crystal; method; remark; result
glassy Si36C20N28H16 (at.%, ρ = 2.019 g/cm³); r2SCAN+rVV10; "a learned potential made the glass; this method failed its lab check; its conductivities tend to be low"; thermal conductivity at 600 K from Allen-Feldman theory 0.949 W m-1 K-1
amorphous Nb55Si45 oxide; r2SCAN+rVV10; "a learned potential made the glass; the cells have voids; this method failed its lab check; its conductivities tend to be low"; thermal conductivity at 600 K from Allen-Feldman theory 0.825 W m-1 K-1
glassy As50Sb17Te33; r2SCAN+rVV10; "a learned potential made the glass; this method failed its lab check; its conductivities tend to be low"; thermal conductivity at 600 K from Allen-Feldman theory 0.150 W m-1 K-1
glassy (HfO2)0.723(Y2O3)0.205(SiO2)0.072; r2SCAN+rVV10; "a learned potential made the glass; this method failed its lab check; its conductivities tend to be low"; thermal conductivity at 600 K from Allen-Feldman theory 0.964 W m-1 K-1
glassy (In2O3)0.394(SnO2)0.425(Ga2O3)0.11(Al2O3)0.071; r2SCAN+rVV10; "a learned potential made the glass; this method failed its lab check; its conductivities tend to be low"; thermal conductivity at 600 K from Allen-Feldman theory 0.884 W m-1 K-1
glassy Si0.57Ba0.33Al0.1O1.26N0.24; r2SCAN+rVV10; "a learned potential made the glass; this method failed its lab check; its conductivities tend to be low"; thermal conductivity at 600 K from Allen-Feldman theory 0.668 W m-1 K-1
glassy (SiO2)0.667(GeO2)0.258(B2O3)0.075; r2SCAN+rVV10; "a learned potential made the glass; this method failed its lab check; its conductivities tend to be low"; "thermal conductivity at 100 K from Allen-Feldman theory 0.396 W m-1 K-1; thermal conductivity at 150 K from Allen-Feldman theory 0.522 W m-1 K-1; thermal conductivity at 200 K from Allen-Feldman theory 0.604 W m-1 K-1; thermal conductivity at 250 K from Allen-Feldman theory 0.662 W m-1 K-1; thermal conductivity at 400 K from Allen-Feldman theory 0.765 W m-1 K-1; thermal conductivity at 500 K from Allen-Feldman theory 0.804 W m-1 K-1"
amorphous In92Sn8 oxide; r2SCAN+rVV10; "a learned potential made the glass; this method failed its lab check; its conductivities tend to be low"; thermal conductivity at 600 K from Allen-Feldman theory 0.918 W m-1 K-1
glassy (HfO2)0.765(Ta2O5)0.235; r2SCAN+rVV10; "a learned potential made the glass; this method failed its lab check; its conductivities tend to be low"; thermal conductivity at 600 K from Allen-Feldman theory 0.962 W m-1 K-1
glassy (SiO2)0.65(GeO2)0.35; r2SCAN+rVV10; "a learned potential made the glass; this method failed its lab check; its conductivities tend to be low"; "thermal conductivity at 100 K from Allen-Feldman theory 0.421 W m-1 K-1; thermal conductivity at 150 K from Allen-Feldman theory 0.552 W m-1 K-1; thermal conductivity at 200 K from Allen-Feldman theory 0.635 W m-1 K-1; thermal conductivity at 250 K from Allen-Feldman theory 0.692 W m-1 K-1; thermal conductivity at 400 K from Allen-Feldman theory 0.794 W m-1 K-1; thermal conductivity at 500 K from Allen-Feldman theory 0.831 W m-1 K-1"
glassy (SnO2)0.558(Ga2O3)0.212(ZnO)0.23; r2SCAN+rVV10; "a learned potential made the glass; this method failed its lab check; its conductivities tend to be low"; "thermal conductivity at 100 K from Allen-Feldman theory 0.462 W m-1 K-1; thermal conductivity at 150 K from Allen-Feldman theory 0.621 W m-1 K-1; thermal conductivity at 200 K from Allen-Feldman theory 0.729 W m-1 K-1; thermal conductivity at 250 K from Allen-Feldman theory 0.804 W m-1 K-1; thermal conductivity at 400 K from Allen-Feldman theory 0.921 W m-1 K-1; thermal conductivity at 500 K from Allen-Feldman theory 0.956 W m-1 K-1"
glassy Ge17Te64Se19; r2SCAN+rVV10; "a learned potential made the glass; this method failed its lab check; its conductivities tend to be low"; "thermal conductivity at 100 K from Allen-Feldman theory 0.117 W m-1 K-1; thermal conductivity at 150 K from Allen-Feldman theory 0.121 W m-1 K-1; thermal conductivity at 200 K from Allen-Feldman theory 0.122 W m-1 K-1; thermal conductivity at 250 K from Allen-Feldman theory 0.123 W m-1 K-1; thermal conductivity at 400 K from Allen-Feldman theory 0.124 W m-1 K-1; thermal conductivity at 500 K from Allen-Feldman theory 0.124 W m-1 K-1"
glassy Ge37As23Se40; r2SCAN+rVV10; "a learned potential made the glass; this method failed its lab check; its conductivities tend to be low"; thermal conductivity at 600 K from Allen-Feldman theory 0.193 W m-1 K-1
glassy Si32C38H30 (at.%, ρ = 2.002 g/cm³); r2SCAN+rVV10; "a learned potential made the glass; this method failed its lab check; its conductivities tend to be low"; "thermal conductivity at 100 K from Allen-Feldman theory 0.312 W m-1 K-1; thermal conductivity at 150 K from Allen-Feldman theory 0.469 W m-1 K-1; thermal conductivity at 200 K from Allen-Feldman theory 0.583 W m-1 K-1; thermal conductivity at 250 K from Allen-Feldman theory 0.664 W m-1 K-1; thermal conductivity at 400 K from Allen-Feldman theory 0.799 W m-1 K-1; thermal conductivity at 500 K from Allen-Feldman theory 0.843 W m-1 K-1"
glassy (ZrO2)0.624(La2O3)0.156(TiO2)0.22; r2SCAN+rVV10; "a learned potential made the glass; this method failed its lab check; its conductivities tend to be low"; "thermal conductivity at 100 K from Allen-Feldman theory 0.423 W m-1 K-1; thermal conductivity at 150 K from Allen-Feldman theory 0.599 W m-1 K-1; thermal conductivity at 200 K from Allen-Feldman theory 0.725 W m-1 K-1; thermal conductivity at 250 K from Allen-Feldman theory 0.813 W m-1 K-1; thermal conductivity at 400 K from Allen-Feldman theory 0.949 W m-1 K-1; thermal conductivity at 500 K from Allen-Feldman theory 0.990 W m-1 K-1"
an amorphous solid of 13.0% La2O3, 24.0% B2O3, 10.0% SiO2, 53.0% MgO by moles; r2SCAN+rVV10; "a learned potential made the glass; this method failed its lab check; its conductivities tend to be low"; "thermal conductivity at 100 K from Allen-Feldman theory 0.400 W m-1 K-1; thermal conductivity at 150 K from Allen-Feldman theory 0.547 W m-1 K-1; thermal conductivity at 200 K from Allen-Feldman theory 0.640 W m-1 K-1; thermal conductivity at 250 K from Allen-Feldman theory 0.702 W m-1 K-1; thermal conductivity at 400 K from Allen-Feldman theory 0.797 W m-1 K-1; thermal conductivity at 500 K from Allen-Feldman theory 0.828 W m-1 K-1"
amorphous Hf67Sr33 oxide; r2SCAN+rVV10; "a learned potential made the glass; this method failed its lab check; its conductivities tend to be low"; "thermal conductivity at 100 K from Allen-Feldman theory 0.389 W m-1 K-1; thermal conductivity at 150 K from Allen-Feldman theory 0.512 W m-1 K-1; thermal conductivity at 200 K from Allen-Feldman theory 0.601 W m-1 K-1; thermal conductivity at 250 K from Allen-Feldman theory 0.664 W m-1 K-1; thermal conductivity at 400 K from Allen-Feldman theory 0.763 W m-1 K-1; thermal conductivity at 500 K from Allen-Feldman theory 0.793 W m-1 K-1"
glassy C67H33 (at.%, ρ = 2.654 g/cm³); r2SCAN+rVV10; "a learned potential made the glass; the glass is under strong stress; this method failed its lab check; its conductivities tend to be low"; thermal conductivity at 600 K from Allen-Feldman theory 2.75 W m-1 K-1
amorphous Ti35Te65 oxide; r2SCAN+rVV10; "a learned potential made the glass; this method failed its lab check; its conductivities tend to be low"; "thermal conductivity at 100 K from Allen-Feldman theory 0.343 W m-1 K-1; thermal conductivity at 150 K from Allen-Feldman theory 0.459 W m-1 K-1; thermal conductivity at 200 K from Allen-Feldman theory 0.542 W m-1 K-1; thermal conductivity at 250 K from Allen-Feldman theory 0.603 W m-1 K-1; thermal conductivity at 400 K from Allen-Feldman theory 0.703 W m-1 K-1; thermal conductivity at 500 K from Allen-Feldman theory 0.735 W m-1 K-1"
glassy B38C62 (ρ = 3.042 g/cm³); r2SCAN+rVV10; "a learned potential made the glass; the glass is under strong stress; this method failed its lab check; its conductivities tend to be low"; thermal conductivity at 600 K from Allen-Feldman theory 3.12 W m-1 K-1
glassy Ge24Sb40Se36; r2SCAN+rVV10; "a learned potential made the glass; this method failed its lab check; its conductivities tend to be low"; thermal conductivity at 600 K from Allen-Feldman theory 0.157 W m-1 K-1
glassy (Al2O3)0.25(SiO2)0.5(K2O)0.179(SrO)0.071; r2SCAN+rVV10; "a learned potential made the glass; the cells have voids; this method failed its lab check; its conductivities tend to be low"; "thermal conductivity at 100 K from Allen-Feldman theory 0.391 W m-1 K-1; thermal conductivity at 150 K from Allen-Feldman theory 0.526 W m-1 K-1; thermal conductivity at 200 K from Allen-Feldman theory 0.618 W m-1 K-1; thermal conductivity at 250 K from Allen-Feldman theory 0.683 W m-1 K-1; thermal conductivity at 400 K from Allen-Feldman theory 0.795 W m-1 K-1; thermal conductivity at 500 K from Allen-Feldman theory 0.834 W m-1 K-1"
glassy Sb19S81; r2SCAN+rVV10; "a learned potential made the glass; this method failed its lab check; its conductivities tend to be low"; "thermal conductivity at 100 K from Allen-Feldman theory 0.139 W m-1 K-1; thermal conductivity at 150 K from Allen-Feldman theory 0.150 W m-1 K-1; thermal conductivity at 200 K from Allen-Feldman theory 0.155 W m-1 K-1; thermal conductivity at 250 K from Allen-Feldman theory 0.157 W m-1 K-1; thermal conductivity at 400 K from Allen-Feldman theory 0.160 W m-1 K-1; thermal conductivity at 500 K from Allen-Feldman theory 0.161 W m-1 K-1"
glassy (In2O3)0.504(Al2O3)0.265(ZrO2)0.23; r2SCAN+rVV10; "a learned potential made the glass; this method failed its lab check; its conductivities tend to be low"; thermal conductivity at 600 K from Allen-Feldman theory 0.958 W m-1 K-1
glassy (HfO2)0.765(Al2O3)0.235; r2SCAN+rVV10; "a learned potential made the glass; this method failed its lab check; its conductivities tend to be low"; "thermal conductivity at 100 K from Allen-Feldman theory 0.385 W m-1 K-1; thermal conductivity at 150 K from Allen-Feldman theory 0.557 W m-1 K-1; thermal conductivity at 200 K from Allen-Feldman theory 0.694 W m-1 K-1; thermal conductivity at 250 K from Allen-Feldman theory 0.799 W m-1 K-1; thermal conductivity at 400 K from Allen-Feldman theory 0.975 W m-1 K-1; thermal conductivity at 500 K from Allen-Feldman theory 1.03 W m-1 K-1"
amorphous Ge49S37Se14; r2SCAN+rVV10; "a learned potential made the glass; this method failed its lab check; its conductivities tend to be low"; thermal conductivity at 600 K from Allen-Feldman theory 0.240 W m-1 K-1
glassy Ge40Sb14Te46; r2SCAN+rVV10; "a learned potential made the glass; this method failed its lab check; its conductivities tend to be low"; "thermal conductivity at 100 K from Allen-Feldman theory 0.154 W m-1 K-1; thermal conductivity at 150 K from Allen-Feldman theory 0.161 W m-1 K-1; thermal conductivity at 200 K from Allen-Feldman theory 0.164 W m-1 K-1; thermal conductivity at 250 K from Allen-Feldman theory 0.165 W m-1 K-1; thermal conductivity at 400 K from Allen-Feldman theory 0.166 W m-1 K-1; thermal conductivity at 500 K from Allen-Feldman theory 0.166 W m-1 K-1"
glassy As21Se79; r2SCAN+rVV10; "a learned potential made the glass; this method failed its lab check; its conductivities tend to be low"; "thermal conductivity at 100 K from Allen-Feldman theory 0.123 W m-1 K-1; thermal conductivity at 150 K from Allen-Feldman theory 0.129 W m-1 K-1; thermal conductivity at 200 K from Allen-Feldman theory 0.132 W m-1 K-1; thermal conductivity at 250 K from Allen-Feldman theory 0.134 W m-1 K-1; thermal conductivity at 400 K from Allen-Feldman theory 0.135 W m-1 K-1; thermal conductivity at 500 K from Allen-Feldman theory 0.136 W m-1 K-1"
glassy (ZrO2)0.556(TiO2)0.333(Bi2O3)0.111; r2SCAN+rVV10; "a learned potential made the glass; this method failed its lab check; its conductivities tend to be low"; "thermal conductivity at 100 K from Allen-Feldman theory 0.412 W m-1 K-1; thermal conductivity at 150 K from Allen-Feldman theory 0.596 W m-1 K-1; thermal conductivity at 200 K from Allen-Feldman theory 0.731 W m-1 K-1; thermal conductivity at 250 K from Allen-Feldman theory 0.826 W m-1 K-1; thermal conductivity at 400 K from Allen-Feldman theory 0.978 W m-1 K-1; thermal conductivity at 500 K from Allen-Feldman theory 1.02 W m-1 K-1"
amorphous Si38Ba28Pb22Te12 oxide; r2SCAN+rVV10; "a learned potential made the glass; this method failed its lab check; its conductivities tend to be low"; thermal conductivity at 600 K from Allen-Feldman theory 0.417 W m-1 K-1
glassy (TiO2)0.88(PbO)0.12; r2SCAN+rVV10; "a learned potential made the glass; this method failed its lab check; its conductivities tend to be low"; thermal conductivity at 600 K from Allen-Feldman theory 1.21 W m-1 K-1
glassy Si0.93Zr0.07O1.455N0.364; r2SCAN+rVV10; "a learned potential made the glass; the cells have voids; this method failed its lab check; its conductivities tend to be low"; thermal conductivity at 600 K from Allen-Feldman theory 1.11 W m-1 K-1